Simulation summary

RbYAs$_4$O$_{12}$ (space group C2/c) was studied in the Bethe-Salpeter equation (on r2SCAN's bands), where its S$_1$ exciton binding energy (BSE) equals 0.945 eV, its energy of the first bright exciton relative to the lowest singlet exciton equals 119 meV, its energy difference ΔE between the first non-dark singlet state and the lowest singlet state equals 119 meV, its first bright exciton's total oscillator strength equals 0.18 per nm³, its first bright exciton's oscillator strength in its most strongly absorbed polarisation equals 0.55 per nm³ and its exciton singlet–triplet splitting equals 332.0 meV. Zn$_3$SeS$_2$ (space group Cc) was studied in G0W0 with spin-orbit coupling, where its computed electronic band gap equals 3.3 eV.